DFT results

[DFT (PBEsol)] Th4SiGe3Se4 [No. 12] (remark: doubtful: the cell and its end members may not have kept one structure): mixing energy relative to ThSiSe and ThGeSe in the I4/mmm structure = 1.681 meV atom⁻¹
[MACE-MPA-0 (machine-learned potential)] Th4Si3GeSe4 [C2/m] (remark: doubtful: the cell and its end members may not have kept one structure): mixing energy relative to ThSiSe and ThGeSe in the I4/mmm structure = -1.304 meV atom⁻¹